First-principles data

compound; symmetry; case; method; remark; result
Mg2ZnO3; I4/mmm, #139; shear strain of +3% between the [001] and [110] directions; DFT-PBEsol; -; "energy relative to the unstrained cell 3.251 meV/atom; shear stress 3.651 GPa"
Cu2ZnSnSSe3; Cm, #8; biaxial ε_∥ = +2%, (001) plane; DFT-PBEsol; -; "energy relative to the unstrained cell 3.670 meV/atom; mean in-plane stress, positive in tension 1.375 GPa"
Bi2InSbTe6; -; freestanding sheet, biaxial in-plane strain ε = +1%; DFT-PBE; -; "energy relative to the unstrained cell 1.130 meV/atom; mean in-plane stress, positive in tension 0.652 N/m"
rutile tin dioxide; -; biaxial ε_∥ = -1.2%, (110) plane; DFT-PBE; doubtful: it includes the strain energy of another functional's geometry; energy relative to the unstrained cell 15.16 meV/atom
ordered Ge2.5Si0.5N4; I-4, #82; biaxial ε_∥ = +2%, (001) plane; DFT-PBEsol; -; "energy relative to the unstrained cell 7.270 meV/atom; mean in-plane stress, positive in tension 5.364 GPa"
ordered Mg0.5Zn0.5O; R-3m, #166; biaxial ε_∥ = -0.5%, (0001) plane; PBE+D3(BJ); -; "energy relative to the unstrained cell 0.732 meV/atom; mean in-plane stress, positive in tension -1.813 GPa"
β-Y2Si2O7; C2/m; +3% biaxial strain in the (001) plane; PET-MAD-S 1.6+D3(BJ) (machine-learned potential); -; "energy relative to the unstrained cell 14.64 meV/atom; mean in-plane stress, positive in tension 5.931 GPa"
ordered Al0.5Ga0.5P; P-4m2, #115; uniaxial strain ∥ [110]: -1.5%; DFT (LDA); -; "energy relative to the unstrained cell 1.286 meV/atom; uniaxial stress, positive in tension -1.349 GPa"
rhombohedral aluminum carbide; -; biaxial ε_∥ = +1.5%, (0001) plane; DFT-PBE; -; "energy relative to the unstrained cell 6.534 meV/atom; mean in-plane stress, positive in tension 5.850 GPa"
Cu2In2SSe3; C2; +3% biaxial strain in the (100) plane; DFT (LDA); -; "energy relative to the unstrained cell 8.076 meV/atom; mean in-plane stress, positive in tension 1.933 GPa"
ordered Cd0.5Zn0.5O; P3m1, #156; biaxial ε_∥ = +1%, (0001) plane; PET-OMat-S (machine-learned potential); -; "energy relative to the unstrained cell 1.310 meV/atom; mean in-plane stress, positive in tension 1.403 GPa"
Mo2S3Se; -; sheet, -0.5% biaxial strain in its plane; GFN1-xTB (tight binding); -; "energy relative to the unstrained cell 0.508 meV/atom; mean in-plane stress, positive in tension -0.528 N/m"